compound & method & remark & result \\
\hline
the reaction TiI4* + SiI3* → TiI3* + SiI4* on Si-terminated C49-TiSi2(021) (axes a < c < b) & rev-vdW-DF2 & close to its periodic image, so may depend on the cell's size; further bonds break past the saddle & Ti-I distance in the transition state (breaking bond) 3.04 Å; I-Si distance in the transition state (forming bond) 3.75 Å; magnitude of the transition state's imaginary frequency (rigid slab) 14 cm-1; net Bader charge on the adsorbate in the transition state -0.73 e; zero-point correction to the forward barrier 0.00 eV \\
TiI$_{2}$* → TiI* + I* on N/Ti-terminated TiN(100) & rev-vdW-DF2 & the saddle has no imaginary mode on a rigid slab & Ti-I distance in the transition state (breaking bond) 5.44 Å; net Bader charge on the adsorbate in the transition state -0.17 e; zero-point correction to the forward barrier -0.01 eV \\